Calculated properties

Compound	Space group	Case	Theory	Remark	Top optical phonon [cm⁻¹]
ZrTa7	P4/mmm	-	PET-OMat-S (machine-learned potential)	without LO-TO splitting	172
YSi2	P6/mmm	-	HISS	without LO-TO splitting	440
RuIr2Cu	P4/mmm	-	HSE06 hybrid DFT	without LO-TO splitting	250
SrHfN2	P4/nmm	-	r2SCAN meta-GGA	without LO-TO splitting	744
Be2GeTiP4	I-4	-	MACE-MPA-0 (machine-learned potential)	without LO-TO splitting	446
In2PBi	I-42d	at the lattice parameters of In2AsBi	GGA-PBEsol	without LO-TO splitting	275
SnHg4Se2Te3	Cm	-	GGA-PBEsol	without LO-TO splitting	180
NbRu3	P63/mmc	-	SevenNet-l3i5 (machine-learned potential)	without LO-TO splitting	213